Calculated properties

r2SCAN+rVV10 gives the band of the O-H stretch of OH bonded to Hf (the 3rd highest in wavenumber of 3 such; one mode per cell) at the reacting site before the step Hf-O-H* + AlMe3 → Hf-O-AlMe2* + CH4 (earlier: HfCl4 binds at O-H and loses Cl as HCl, then H2O replaces the grafted group's Cl with OH, releasing HCl (three times)) on α-cristobalite SiO2(101) with a single-silanol density of 4.9 nm⁻² (cell covering 1.6 square nanometres) an avg. bond length (stretching bonds) of 0.962 Å and an axial component of the bond's Cartesian interatomic force constant of 49.6 eV/Å².